r2SCAN meta-GGA predicts that YScIr (P6̄2m, No. 189) has an average volume per atom of 21.8 Å³ per atom. rVV10 predicts that PtCu₂ (P3̄m1, No. 164) has an electronic density of states near the Fermi level (within about 0.2 eV) of 0.370 states/eV per atom. GGA-PBEsol predicts that a (101̄0)-oriented surface of Zr₃PtCu₂Al₃ (P6̄2m, No. 189) (22.7 Å film) has a WF of 3.41 eV. MACE-MPA-0 (machine-learned potential) predicts that an atomically thin sheet of PdZrMoSe₆ (Cm, No. 8) (1 layer) (remark: doubtful: it includes the strain energy of another functional's geometry) has an enthalpy of formation of -0.65 eV atom⁻¹. r2SCAN meta-GGA predicts that Sc₂ZrNiCu₂AlGa₂ (Amm2, No. 38) has a ρ_calc of 6.131 g/cm^3, a mean nearest-neighbor separation of 2.568 angstrom, a cell length a of 3.846 angstrom, a b-axis length of 11.49 angstrom, a cell parameter along the c axis of 6.538 angstrom and a mean Al–neighbor distance (12 nearest neighbors) of 2.813 angstrom. r2SCAN meta-GGA predicts that the point defect Se_O in SrB₂MnO₆ (R3̄, No. 148) (1 in 24) has a cell length a of 4.835 angstrom, a cell parameter along the c axis of 16.72 angstrom, a ⟨dNN⟩ at the dopant site of 1.952 angstrom and a relative change in volume per atom of 4.453 %. SCAN gives Y₂AlGaO₆ (P2₁/c, No. 14) (remark: doubtful: it includes the strain energy of another functional's geometry) an enthalpy of formation of -3.40 eV atom⁻¹. GGA-PBEsol gives a (100)-oriented surface of UFe₄Sn₂ (P4₂/mnm, No. 136) (7.1 Å film) a WF of 4.21 eV.